SnF₄ [I4/mmm, #139] was studied in HSE06@PBE, where its calculated energy gap equals 5.53 eV.
a SnGe₂C₃(010) slab [Imm2, #44] (H-passivated thin film, t = 10.0 Å) was studied in PBEsol, where its calculated energy gap equals 1.84 eV.
an ordered Sn₀.₅Ge₀.₅S₀.₅Te₀.₅(11-20) slab [R3m, #160] (8.2 Å thick) was studied in PBEsol, where its calculated energy gap equals 0.67 eV.
an Y₃Ru(010) slab [Pnma, #62] (13.6 Å thick) was studied in PW91, where its calculated energy gap equals 0.00 eV.